Calculated properties

We ran harmonic transition-state theory on RPBE//rev-vdW-DF2 on the reaction Ti(CH3CH(CH3)O)4* → Ti(CH3CH(CH3)O)3* + CH3CH(CH3)O* on Si-terminated C54-TiSi2(111) precovered with 3.3 N(CH3)2 per nm² (cell cross-section 1.82 nm^2) (remark: only an estimate, as no saddle converged; may be too fast, as any rise to the separated fragments isn't counted; the reactant is unbound in this method, so this means little) and found that its log10 k<sub>f</sub>(200 °C) in s⁻¹ is -17.1, its log10 k<sub>f</sub>(300 °C) in s⁻¹ is -12.3 and its log10 k<sub>f</sub>(400 °C) in s⁻¹ is -8.9. When the reaction Ru(C2H5)Cp(CO)2* → Ru(C2H5)Cp(CO)* + CO* on Ru(10-15) precovered with 8.9 O per nm² (cell cross-section 1.69 nm^2) is calculated with harmonic transition-state theory on RPBE//rev-vdW-DF2 (remark: the layer rearranges into a higher form than its reference, and a lower one may exist; the layer has a lower arrangement that the search missed; the barrier may be too high, as the path starts above the reactants' lowest state; the search may have missed a lower arrangement of the layer; may be too fast, as any rise to the separated fragments isn't counted), the log10 k<sub>f</sub>(200 °C) in s⁻¹ is 6.0, the log10 k<sub>f</sub>(300 °C) in s⁻¹ is 7.1 and the log10 k<sub>f</sub>(400 °C) in s⁻¹ is 8.0. We ran PBEsol on rescaled r2SCAN geometries on the Ti-N pair (Ti on Al's site and interstitial N) in CuAl2 [I4/mcm] (θ phase structure, 96-site supercell) (remark: not checked against measurements; only an order of magnitude, with no vibrational entropy) and found that its common logarithm of the equilibrium pair formation constant at 100 °C (pairs over the product of unbound solutes, each normalised per host atom, at infinite dilution) is 2.5 and its common logarithm of the equilibrium pair formation constant at 400 °C (pairs over the product of unbound solutes, each normalised per host atom, at infinite dilution) is 1.9. When the removal of one surface atom as InCl2(g) on Cl adsorbed on clean In<sub>0.5</sub>Ga<sub>0.5</sub>As(110), coverage 11.0 nm⁻² (1.46 nm^2 surface supercell) is calculated with r2SCAN+rVV10 (remark: not checked against measurements; a rebuilt layer, which a real surface needn't reach; an upper bound; the alloy is an ordered stand-in), the E<sub>removal</sub> (easiest site found, any ligands from the surface) is 3.53 eV. When the Mg-Ga pair (Mg<sub>In</sub>–Ga<sub>In</sub>) in c-indium oxide (q = 0, S = 1/2, 6-fold and 6-fold coordinated In sites with mean O–In distances of 2.18 and 2.19 Å, approximate C1 symmetry) is calculated with DD-PBE0 on HSE06 geometries (remark: a lower, rearranged state exists), the spin population summed over all Ga atoms is -0.01 electrons, the spin population summed over all In atoms is -0.01 electrons, the spin population summed over all Mg atoms is -0.01 electrons and the spin population summed over all O atoms is 1.03 electrons. When the band of the Ga-O stretch of O bonded to Ga and Si (mixed with the Si-O stretch of O bonded to Ga and Si; one mode per cell) at the reacting site after the step O-H* + SiMe3(NMe2) → O-SiMe3* + HNMe2 on GaAs(110) fully covered with Ga–OH and As–H groups (one adsorbate per top-layer Ga or As) (supercell cross-section 1.4 nm²) is calculated with rev-vdW-DF2 (remark: the product may have lower forms), the average length of the stretching bonds is 1.824 angstrom. When a Cl atom (bonded to Si; accepting an H bond from O) of intact adsorbed Si2Cl6 on ZrO<sub>2</sub>(-111) (monoclinic, hydroxylated, bridging OH at 4.5 nm⁻²) (adsorbate coverage of 0.75 per nm²) is calculated with r2SCAN ΔSCF on r2SCAN+rVV10 geometries (remark: not checked against measurements; partly dissociated, with a bond stretched by over 18%; a bond of the surface opens), the chemical shift ΔE<sub>b</sub> of the chlorine 2p3/2 binding energy relative to chlorine bonded to silicon in Si<sub>2</sub>Cl<sub>6</sub> vapour is -3.46 eV, the initial-state component of the Cl 2p3/2 binding energy shift with respect to Cl bound to Si in gaseous Si<sub>2</sub>Cl<sub>6</sub> is -1.99 eV and the screening contribution to the Cl 2p3/2 binding energy shift with respect to Cl bound to Si in gaseous Si<sub>2</sub>Cl<sub>6</sub> is -1.47 eV. When the elementary step SiH<sub>2</sub>I<sub>2</sub>* → SiH<sub>2</sub>I* + I* on CoSi(100) (Co/Si termination) precovered with 5.1 I nm⁻² (cell cross-section 1.17 nm^2) is calculated with harmonic transition-state theory on r2SCAN+rVV10//rev-vdW-DF2 (remark: the same calculation in rev-vdW-DF2 missed its lab check on clean surfaces' barriers; it may split as it lands; the layer rearranges into a higher form than its reference, and a lower one may exist; the search may have missed a lower arrangement of the layer; only an estimate, as no saddle converged; the slab's lower magnetic state isn't used), the log10 k<sub>f</sub>(200 °C) in s⁻¹ is -1.6, the log10 k<sub>f</sub>(300 °C) in s⁻¹ is 0.7 and the log10 k<sub>f</sub>(400 °C) in s⁻¹ is 2.3. When Y on Zr's site next to a vacancy of O in HfZrO4 [Pc] (polar orthorhombic phase, Hf and Zr in alternate (001) planes, charge 0, spin 1/2, on the O site with 1 Hf and 2 Zr at a mean 2.11 Å, about C1 symmetry, nucleus: O with 2 Hf at 2.08 to 2.16 Å, 1 Zr at 2.13 Å and 1 Y at 3.00 Å, 4.78 Å from the atom with the most spin) is calculated with HSE06, the Fermi contact hyperfine coupling a<sub>iso</sub> of ¹⁷O is -8.25 MHz, the anisotropic ¹⁷O hyperfine coupling constant b (A∥ = a + 2b) is -3.40 MHz, the ¹⁷O quadrupole coupling constant is 1.29 MHz, the electric field gradient asymmetry parameter is 0.88, the local spin population from Voronoi analysis is 0.042 electrons and the s-orbital spin population in the atom's PAW sphere is 0.001 electrons. We ran r2SCAN on InGaZnO<sub>4</sub> (R3m) containing 1.4×10²¹ cm⁻³ of Lu_Zn defects (11.1% of Zn sites) (crystalline, Ga and Zn in distinct layers, ordered neutral dopants, lattice constants fixed at pristine r2SCAN values, SOC neglected) (remark: not checked against measurements) and found that its band velocity renormalization v/v<sub>undoped</sub> at the Fermi surface (corrected for Brillouin-zone folding) is 1, its spectral weight retained by the unfolded band at E<sub>F</sub> is 99 %, its proportion of the band's wavefunction weight on Lu sites at E = E<sub>F</sub> is 1.0 % and its host band weight on the substitution site before doping (at the Fermi surface) is 0.8 %. We ran DLPNO-CCSD(T)/CBS//B3LYP-D4 plus ωB97M-V/SMD solvation on the aqueous cleavage of the In-As bond of In(OH)2(H2O)-AsH2 (a cluster model of InAs) by water (no further explicit waters, etchant at 1 mol/L, hydrolysis) (remark: this method missed its lab check; includes the metal's uptake of water; the metal may hold too few waters) and found that its Gibbs free energy of association of the separated reactants into the reactant complex at 25 °C is 7.9 kJ/mol, its G(TS1) − G(separated reactants), 2 H transfers, 25 °C is 124.9 kJ/mol, its ΔG(intermediate) vs. separated reactants (bond intact, no new ligand on the metal except H2O, 25 °C) is 53.2 kJ/mol and its G(product complex) − G(separated reactants) at 25 °C is 66.1 kJ/mol. When Ge on Si's site next to interstitial O in α-quartz SiO2 [P3221] (in its lowest form at each charge) is calculated with DD-r2SCAN (remark: not checked against measurements), the transition level ε(1-/2-) measured from the VBM is 6.18 eV, the pressure dependence of the (-1/-2) level above E<sub>V</sub>, d(E<sub>T</sub> − E<sub>V</sub>)/dP is 135 meV/GPa and the pressure derivative of the (-1/-2) level depth below the conduction-band minimum is -6 meV/GPa.